rev-vdW-DF2 predicts that solid Ru(C13H19)2 (C13H19 has SMILES C=C(C)[CH-]C1=CCC2CC1C2(C)C) (molecular crystal, space group P21, 2 formula units per primitive cell, hypothetical packing copied from the Fe analogue) has an average length of the Ru–C bonds of 2.218 Å, a shortest nonbonded H...H distance between molecules of 2.02 Å, a shortest intermolecular d(C···H) of 2.69 Å and a shortest nonbonded C...C distance between molecules of 3.58 Å.
rev-vdW-DF2 predicts that solid Ru(C6H5O)(C5H5) (C6H5O has SMILES [O-]C=C1C=CC=C1) (molecular crystal, space group P212121, 4 formula units per primitive cell, hypothetical packing copied from the Fe analogue) has an average length of the Ru–C bonds of 2.187 Å, a shortest intermolecular d(C···H) of 2.64 Å, a shortest intermolecular d(O···H) of 2.41 Å, a shortest nonbonded H...H distance between molecules of 2.29 Å and a shortest intermolecular d(Ru···C) of 4.31 Å.
rev-vdW-DF2 gives solid Ru(C12H27P)2(C3H5O3)2(CO)2 (C12H27P has SMILES CCCCP(CCCC)CCCC, C3H5O3 has SMILES COCC(=O)[O-]) (crystalline molecular solid, C2/c symmetry, primitive-cell Z = 2) an average length of the Ru–C bonds of 1.865 Å, an average length of the Ru–O bonds of 2.104 Å, an average length of the Ru–P bonds of 2.403 Å, a shortest nonbonded H...H distance between molecules of 2.14 Å, a shortest intermolecular d(O···H) of 2.49 Å and a shortest intermolecular d(C···H) of 2.80 Å.
rev-vdW-DF2 gives solid Ru(C4H6)(CO)3 (C4H6 has SMILES C=CC=C) (molecular crystal, space group Pnma, 4 formula units per primitive cell, hypothetical packing copied from the Fe analogue) an average length of the Ru–C bonds of 2.088 Å, a shortest intermolecular d(O···H) of 2.42 Å, a shortest intermolecular d(O···C) of 3.18 Å, a shortest intermolecular d(C···H) of 2.89 Å and a shortest intermolecular d(Ru···C) of 4.35 Å.
rev-vdW-DF2 gives solid Ru(C14H24OSi2)(CO)3 (C14H24OSi2 has SMILES C[Si](C)(C)C1=C2CCCC2=C([Si](C)(C)C)C1=O) (crystallizing as discrete molecules in P212121, with Z = 4 for the primitive cell) an average length of the Ru–C bonds of 2.152 Å, a shortest intermolecular d(C···H) of 2.64 Å, a shortest intermolecular d(O···C) of 3.07 Å, a shortest nonbonded H...H distance between molecules of 2.23 Å and a shortest intermolecular d(Ru···O) of 4.22 Å.
rev-vdW-DF2 predicts that solid Ru(C12H12) (C12H12 has SMILES c1c[cH-]c(CCc2ccc[cH-]2)c1) (molecular crystal, space group Pbca, 8 formula units per primitive cell, hypothetical packing copied from the Fe analogue) has an average length of the Ru–C bonds of 2.172 Å, a shortest intermolecular d(C···H) of 2.60 Å, a shortest nonbonded H...H distance between molecules of 2.26 Å, a shortest nonbonded C...C distance between molecules of 3.57 Å and a shortest intermolecular d(Ru···C) of 3.90 Å.